Simulation summary

Within HSE06, a random solid solution of Al4C2.875Si0.125 (R-3m) is found to have a calculated E_gap of 1.5 eV.

Within r2SCAN, CuCrSe2 (R3m) is found to have a calculated E_gap of 0.4 eV.

Within HSE06, a random solid solution of Ca0.5Ba0.5MoO4 (I41/a) is found to have a calculated E_gap of 5.2 eV.

Within r2SCAN+rVV10, NbSe2I2 (C2/m) is found to have a calculated E_gap of 1.2 eV.

Within HSE06, a random alloy of Zn0.75Mg1.25PN3 (Cmc21) is found to have a calculated E_gap of 4.7 eV.

A random solid solution of ScTa0.1Nb0.9O4 (P2/c) was studied in HSE06, where its calculated E_gap equals 5.2 eV.

A random solid solution of Sn0.25Hf0.75O2 (P21/c) was studied in HSE06, where its calculated E_gap equals 5.0 eV.

A random solid solution of V0.25Ta1.75O5 (C2/c) was studied in HSE06, where its calculated E_gap equals 3.5 eV.

Sr2NiCu (R3m) was studied in r2SCAN+rVV10, where its calculated E_gap equals 0.0 eV.

Within HSE06, a random solid solution of Y0.25Ga1.75O3 (C2/m) is found to have a calculated E_gap of 4.1 eV.

Within HSE06, a random solid solution of Sr0.369Ca0.631O (Fm-3m) is found to have a calculated E_gap of 5.1 eV.

Within r2SCAN+rVV10, anti-Ruddlesden-Popper Sr4P2O is found to have a calculated E_gap of 1.5 eV.

Within HSE06, a random solid solution of Cu0.375Ni0.625WO4 (P2/c) is found to have a calculated E_gap of 3.1 eV.

Within HSE06, a random alloy of AgAlTe0.5S1.5 (I-42d) is found to have a calculated E_gap of 2.3 eV.

A random solid solution of Ti0.5Fe1.5O3 (R-3c) was studied in HSE06, where its calculated E_gap equals 1.4 eV.

SrAu2(SO4)4 (C2/c) was studied in r2SCAN, where its calculated E_gap equals 2.2 eV.